[TM] Ba6PN2 (space group C2/m): density of states within about 0.2 eV of the Fermi level = 0.620 states/eV per atom
[r2SCAN] YZr5N6 (space group C2/m, no. 12): volume = 12.4 Å³ per atom
[PBEsol] Ca2AgO6I (space group R3), neutral Ca vacancy (site 2 of 2), 30-atom cell: mean outward shift of the defect site's first shell of neighbours = 0.133 Å, largest shift of a host atom = 0.966 Å
[WC] TaMo2C2 (space group C2/m, no. 12): density of states within about 0.4 eV of the Fermi level = 0.501 states/eV per atom
[HSE06] La4Co2Sn5 (space group C2/m): calculated band gap = 0.00 eV
[MACE-MPA-0 (machine-learned potential)] ordered Cd0.25Hg0.5Zn0.25S (space group P3m1, no. 156): bulk modulus = 51 GPa
[HSE06] (110) Fe4Pt3Ni surface (space group P4/mmm, no. 123), thickness t = 3.8 Å (remark: doubtful: the cells may be in different spin or electronic states, so their differences needn't come from the stated change): magnetic moment = 1.92 μB per atom
[HSE06] LaNiN (space group P42/mmc, no. 131), substitutional Pd impurity at the Ni site (Pd_Ni), 12.5% Pd-doped: density of states within about 0.4 eV of the Fermi level = 0.171 states/eV per atom
[PET-OMat-S (machine-learned potential)] Mn3Ge (space group Pm-3m, no. 221), substitutional Au impurity at the Ge site (Au_Ge), 1/8 substitution: substitution energy = 1.46 eV
[PBEsol] V5S4 (space group I4/m, no. 87), substitutional Ru impurity at the vanadium site (Ru_V) (7-fold site), 20% Ru-doped: density of states within about 0.4 eV of the Fermi level = 0.639 states/eV per atom
[r2SCAN+D3(BJ)] TaS2H (space group R3m, no. 160), neutral S vacancy (V_S) (site 2 of 2), 28-atom host supercell: mean outward shift of the defect site's first shell of neighbours = -0.141 Å, largest shift of a host atom = 0.351 Å
[r2SCAN] V4Pd5, (001) film, about 7 Å thick, with Ni for the outermost Pd (remark: doubtful: the cells may be in different spin or electronic states, so their differences needn't come from the stated change): density of states within about 0.2 eV of the Fermi level = 0.894 states/eV per atom
[LDA] Ba3Sr3ZrO8 (space group C2/m, no. 12): calculated band gap = 2.76 eV
[r2SCAN] (11-20) Ta2TiSiC4 surface (space group P3m1, no. 156), thickness t = 8.2 Å: work function = 3.92 eV
[LDA] Mg4RhNi (space group P4/mmm, no. 123), neutral Mg on the Rh site (Mg_Rh), 24-atom host supercell, chemical potentials taken from the elemental phases (remark: doubtful: it includes the strain energy of another functional's geometry): formation energy = 1.16 eV
[LDA] SrCd2 (space group Imma), (110) surface, 8.5 Å film (remark: doubtful: it includes the strain energy of another functional's geometry): surface energy = 0.84 J/m²
[PBEsol] KNa2SbCl6 (space group R3, no. 146), neutral native K interstitial (K_i), 30-atom host supercell, chemical potentials taken from the elemental phases: formation energy = -0.44 eV
[HSE06] ScTiAg4 (space group P4/mmm, no. 123): calculated band gap = 0.00 eV
[BEEF-vdW] VNi4Ga (space group P-1, no. 2): volume = 11.8 Å³ per atom
[HSE06] NbNi2Te2Se (space group P-1): density of states within about 0.4 eV of the Fermi level = 0.293 states/eV per atom
[PBEsol] (100) ordered Hf0.5Zr0.5NbSi surface (space group I4mm, no. 107), thickness t = 3.8 Å: surface energy = 2.53 J/m²
[AM05] In2Al2NP3 (space group Pmm2, no. 25), substitutional As impurity at the P site (As_P) (site 1 of 2), 1/12 substitution: calculated gap between filled and empty levels = 0.151 eV
[HISS] (101) Sr2Sb2Te surface (space group I4/mmm, no. 139), thickness t = 16.6 Å: calculated band gap = 0.41 eV
[HSE06] SrGeN2 (space group P21/c): calculated smallest direct gap = 4.021 eV